First-principles data

CHGNet 0.3.0 (machine-learned potential) predicts that the (001) surface of NiAu in C2/m (12.9 Å film) has a surface energy σ of 0.82 J m-2.
vdW-DF-cx predicts that the (112̄0) facet of WTaN₂ in P6̄m2 (8.7 Å film) (remark: doubtful: it includes the strain energy of another functional's geometry) has a surface energy σ of 2.67 J m-2.
SevenNet-0 (machine-learned potential) predicts that the (110) facet of Al₂RhRu in P4/mmm (10.6 Å film) has a surface energy σ of 2.15 J m-2.
BLYP gives the (112̄0) facet of ZnGeN₂ in R3m (6.4 Å film) (remark: doubtful: it includes the strain energy of another functional's geometry) a surface energy σ of 1.03 J m-2.
MACE-MPA-0 (machine-learned potential) gives the (112̄0) facet of 3R-InAgO₂ (6.6 Å film) a surface energy σ of 0.77 J m-2.
MACE-MPA-0 (machine-learned potential) predicts that the (111) facet of AcH₂ in Fm3̄m (16.9 Å film) has a surface energy σ of 0.55 J m-2.
DFT-PBE gives the (110) facet of ordered Hf₀.₅Zr₀.₅O₂ in I4₁/a (7.1 Å film) (remark: doubtful: it includes the strain energy of another functional's geometry) a surface energy σ of 1.04 J m-2.
PBE+D3 predicts that the (110) facet of chalcopyrite GaP₀.₅As₀.₅ (13.7 Å film) (remark: doubtful: it includes the strain energy of another functional's geometry) has a surface energy σ of 0.88 J m-2.
PET-OMat-S (machine-learned potential) gives the (101̄0) facet of InMg₅ in P6̄2m (14.4 Å film) a surface energy σ of 0.66 J m-2.
DFT-PBEsol gives the (010) facet of SnAg₂BaSe₄ in I222 (11.1 Å film) a surface energy σ of 0.24 J m-2.
AM05 predicts that the (101) facet of tetragonal WSi₂ (14.9 Å film) (remark: doubtful: it includes the strain energy of another functional's geometry) has a surface energy σ of 2.53 J m-2.
DFT-PBEsol gives the (110) facet of Pt2Mo-type Ni₂Mo (10.5 Å film) a surface energy σ of 2.58 J m-2.
PET-MAD-S 1.6 (machine-learned potential) predicts that the (110) facet of Heusler SnAg₂Li (6.9 Å film) has a surface energy σ of 0.70 J m-2.
rev-vdW-DF2 predicts that the (110) facet of ordered In₀.₅Al₀.₅N in I4̄2d (6.6 Å film) (remark: doubtful: it includes the strain energy of another functional's geometry) has a surface energy σ of 1.99 J m-2.
DFT-r2SCAN gives the (110) facet of B1 LaAs (19.7 Å film) a surface energy σ of 1.22 J m-2.
DFT-PBEsol gives the (001) surface of CoNiSi4 in C2/m (19.3 Å film) a surface energy σ of 2.03 J m-2.
r2SCAN+D3(BJ) predicts that the (001) facet of BiRbO₂ in C2/c (5.0 Å film) has a surface energy σ of 0.40 J m-2.
When Pt (Fm-3m) is measured, the mean surface energy is 2.28 J/m² (polycrystal). DFT-PBEsol gives the (111) facet of Pt in Fm3̄m (6.9 Å film) (remark: doubtful: it includes the strain energy of another functional's geometry) a surface energy σ of 2.00 J m-2.
Experiment gives K (bcc, Im-3m) a mean surface energy of 0.149 J/m². DFT-PBEsol predicts that the (001) surface of K in Im-3m (5.2 Å film) has a surface energy σ of 0.13 J m-2.
MACE-MPA-0 (machine-learned potential) gives the (001) facet of Al₄GeO₈ in C2/m (7.6 Å film) a surface energy σ of 1.14 J m-2.
Measurements on SiO2 (amorphous) find a mean surface energy of 0.27 J/m² (surface enthalpy). AM05 predicts that the (001) facet of moganite (SiO₂) (10.3 Å film) (remark: doubtful: it includes the strain energy of another functional's geometry) has a surface energy σ of 2.26 J m-2.
EAM (force field) gives the (10-10) surface of C14 TaCo2 in P63/mmc (12.4 Å film) a surface energy σ of 2.35 J m-2.
DFT-PBEsol predicts that the (001) facet of rocksalt HfN (9.0 Å film) has a surface energy σ of 1.81 J m-2.
DFT-PBEsol gives the (112̄0) facet of MoNiP₂ in P6₃/mmc (5.0 Å film) a surface energy σ of 2.13 J m-2.
DFT-PBE predicts that the (110) facet of cubic BaCl₂ in Fm3̄m (10.3 Å film) has a surface energy σ of 0.24 J m-2.
DFT-PBE predicts that the (110) facet of ordered PbS₀.₅Se₀.₅ in P4/mmm (9.0 Å film) (remark: doubtful: it includes the strain energy of another functional's geometry) has a surface energy σ of 0.29 J m-2.
DFT-PBEsol predicts that the (100) surface of SnP in I4mm (11.5 Å film) has a surface energy σ of 0.71 J m-2.
PET-OMat-S (machine-learned potential) predicts that the (11-20) surface of CuPt-ordered InGaSb2 in R3m (4.5 Å film) has a surface energy σ of 0.32 J m-2.
WC gives the (11-20) surface of NbVC in P3m1 (7.5 Å film) (remark: doubtful: it includes the strain energy of another functional's geometry) a surface energy σ of 3.45 J m-2.
revPBE predicts that the (112̄0) facet of ordered TaAs₀.₅P₀.₅ in P6̄m2 (5.0 Å film) (remark: doubtful: it includes the strain energy of another functional's geometry) has a surface energy σ of 1.92 J m-2.
PET-OMat-S (machine-learned potential) gives the (112̄0) facet of TlSbPBr in R3m (4.0 Å film) a surface energy σ of 0.20 J m-2.
DFT (LDA) gives the (112̄0) facet of CrNaSe₂ in R3̄m (5.5 Å film) a surface energy σ of 0.87 J m-2.